[PBE] rhombohedral yttrium orthoaluminate (YAlO3) (space group R32): density ρ = 4.674 g/cc, average nearest-neighbour interatomic distance = 2.025 angstrom, lattice parameter along the a axis = 5.379 angstrom, c = 13.94 angstrom, average nearest-neighbor distance at the 6-coordinate Al site = 1.997 angstrom; vs experimental value: YAlO3 (perovskite, Pnma): density 5.37 g/cm³ (single crystal)
[PBE+D3(BJ)] 2H beta-gallium selenide, initial space group P63/mmc: density ρ = 5.032 g/cc, average nearest-neighbour interatomic distance = 2.460 angstrom, lattice parameter along the a axis = 3.771 angstrom, c = 15.94 angstrom, shortest Ga nearest-neighbor distance = 2.443 angstrom; vs experimental value: density 5.03 g/cm³ (hexagonal), a = 3.755, c = 15.94 Å (hexagonal)
[PBE] orthorhombic ordered Ta0.5Nb0.5Sb (space group Imm2): density ρ = 10.04 g/cc, average nearest-neighbour interatomic distance = 2.801 angstrom, lattice parameter along the a axis = 3.729 angstrom, lattice parameter b = 3.752 angstrom, c = 12.23 angstrom, average nearest-neighbor distance at the 6-coordinate Sb site = 2.813 angstrom
[PBEsol] rhombohedral HfPbLa2O6 (space group R-3): density ρ = 7.935 g/cc, average nearest-neighbour interatomic distance = 2.175 angstrom, lattice parameter along the a axis = 6.140 angstrom, c = 14.60 angstrom, average nearest-neighbor distance at the 6-coordinate Hf site = 2.079 angstrom